Crystal & System & Theory & Remark & Result \\
\hline
amorphous InGaZnO4 of low density (4.75 g/cm³) & O atom (bonded to 2 In, 1 Ga and 1 Zn; to 1 In, 1 Ga and 1 Zn without the defect; 2.73 Å from the defect) at an O vacancy (charge +2; the missing O was bonded to 2 In and 1 Ga; nearest metals In at 2.2 Å, Ga at 2.3 Å, Zn at 2.8 Å and In at 3.3 Å) & LAK on r2SCAN geometries & such values missed their lab check; a learned potential made the glass; includes a lasting rearrangement of the glass & quadrupole coupling C_Q of ¹⁷O 3.07 MHz \\
amorphous 3:1:1 indium-gallium-zinc oxide & O atom (of a hydroxyl; neighbours In at 2.13 Å (which has 6 O), In at 2.18 Å (6 O), In at 2.25 Å (6 O); H at 0.975 Å; 0.98 Å from the defect) at interstitial H (charge +1; as a hydroxyl; nearest metals In at 2.4 Å, In at 2.5 Å, In at 2.6 Å, Ga at 3.1 Å and In at 3.1 Å) & LAK on r2SCAN geometries & such values missed their lab check; a learned potential made the glass & quadrupole coupling C_Q of ¹⁷O -6.04 MHz; field-gradient asymmetry η 0.11 \\
amorphous In-Ga-Zn oxide (In:Ga:Zn = 2:1:1) & O atom (bonded to 1 Ga and 2 Zn at 1.83 to 1.96 Å), defect-free, quenched sample 7 & HSE06 on r2SCAN geometries & such values missed their lab check; a learned potential made the glass & quadrupole coupling C_Q of ¹⁷O 5.50 MHz \\
amorphous 1:3:6 indium-gallium-zinc oxide & O atom (bonded to 1 Ga and 3 Zn; 3.07 Å from the defect) at an O vacancy (charge 0; the missing O was bonded to 1 Ga and 2 Zn; nearest metals Ga at 1.5 Å, Zn at 1.6 Å, Zn at 2.6 Å, Ga at 2.9 Å and Zn at 3.7 Å) & LAK on r2SCAN geometries & such values missed their lab check; a learned potential made the glass; includes a lasting rearrangement of the glass & quadrupole coupling C_Q of ¹⁷O 2.68 MHz \\
amorphous 10:1:1 indium-gallium-zinc oxide & O atom (bonded to 3 In; 3.83 Å from the defect) at interstitial H (charge -1; as a hydroxyl; nearest metals Ga at 2.4 Å, In at 2.8 Å, In at 3.0 Å, In at 3.1 Å and In at 3.1 Å) & r2SCAN & such values missed their lab check; a learned potential made the glass; metals trap two of the electrons, and in HSE06 such forms are almost never as stable as charge +1; includes a lasting rearrangement of the glass & quadrupole coupling C_Q of ¹⁷O 5.31 MHz; field-gradient asymmetry η 0.24 \\
amorphous 4:2:3 indium-gallium-zinc oxide & O atom (bonded to 3 In and 1 Zn; 3.75 Å from the defect) at interstitial H (charge -1; as H on metal; nearest metals In at 1.7 Å, In at 2.1 Å, Zn at 2.9 Å, Ga at 3.0 Å and In at 3.1 Å) & HSE06 on r2SCAN geometries & such values missed their lab check; a learned potential made the glass; usually not the lowest form at this charge & quadrupole coupling C_Q of ¹⁷O -3.50 MHz \\
amorphous indium gallium oxide with an atomic In:Ga ratio of 1:1 & O atom (bonded to 3 In and 1 Ga; 3.84 Å from the defect) at interstitial H (charge -1; as a hydroxyl; nearest metals Ga at 2.4 Å, Ga at 2.5 Å, In at 2.7 Å, In at 2.7 Å and Ga at 2.7 Å) & r2SCAN & such values missed their lab check; a learned potential made the glass; metals trap two of the electrons, and in HSE06 such forms are almost never as stable as charge +1; includes a lasting rearrangement of the glass & quadrupole coupling C_Q of ¹⁷O -2.37 MHz; field-gradient asymmetry η 0.70 \\
amorphous In-Ga-Zn oxide (In:Ga:Zn = 3:1:2) & O atom (bonded to 1 In, 1 Ga and 2 Zn; 2.91 Å from the defect) at an O vacancy (charge +2; the missing O was bonded to 2 In and 2 Zn; nearest metals Zn at 2.1 Å, In at 2.4 Å, In at 2.5 Å, Zn at 2.5 Å and In at 3.2 Å) & r2SCAN & such values missed their lab check; a learned potential made the glass & quadrupole coupling C_Q of ¹⁷O -3.10 MHz; field-gradient asymmetry η 0.53 \\
amorphous In2O3 & O atom (bonded to 3 In; 3.92 Å from the defect) at interstitial H (charge -1; as a hydroxyl; nearest metals In at 2.6 Å, In at 2.6 Å, In at 2.8 Å, In at 2.9 Å and In at 3.0 Å) & LAK on r2SCAN geometries & such values missed their lab check; a learned potential made the glass; it may ionize in a larger cell; metals trap two of the electrons, and in HSE06 such forms are almost never as stable as charge +1; includes a lasting rearrangement of the glass & quadrupole coupling C_Q of ¹⁷O 4.00 MHz \\
amorphous indium gallium oxide with an atomic In:Ga ratio of 1:2 & O atom (neighbours Ga at 1.90 Å (which has 5 O), In at 2.04 Å (6 O), In at 2.07 Å (5 O); 3.62 Å from the defect) at an O vacancy (charge 0; the missing O was bonded to 1 In and 2 Ga; nearest metals Ga at 1.4 Å, Ga at 2.0 Å, In at 2.1 Å, Ga at 3.4 Å and Ga at 3.4 Å) & r2SCAN & such values missed their lab check; a learned potential made the glass & quadrupole coupling C_Q of ¹⁷O 4.17 MHz; field-gradient asymmetry η 0.48 \\
amorphous indium zinc oxide with an atomic In:Zn ratio of 1:5 & O atom (bonded to 1 In and 3 Zn; 2.78 Å from the defect) at an O vacancy (charge +2; the missing O was bonded to 4 Zn; nearest metals Zn at 2.0 Å, Zn at 2.4 Å, Zn at 2.4 Å, Zn at 2.5 Å and Zn at 3.2 Å) & r2SCAN & such values missed their lab check; a learned potential made the glass; includes a lasting rearrangement of the glass & quadrupole coupling C_Q of ¹⁷O -2.32 MHz; field-gradient asymmetry η 0.61 \\
amorphous indium zinc oxide with an atomic In:Zn ratio of 1:1 & O atom (bonded to 2 In and 1 Zn; 2.98 Å from the defect) at interstitial H (charge +1; as a hydroxyl; nearest metals In at 2.5 Å, In at 2.7 Å, In at 2.7 Å, Zn at 2.8 Å and Zn at 2.9 Å) & LAK on r2SCAN geometries & such values missed their lab check; a learned potential made the glass; includes a lasting rearrangement of the glass; the sign means little, as η is near 1 & quadrupole coupling C_Q of ¹⁷O 5.50 MHz \\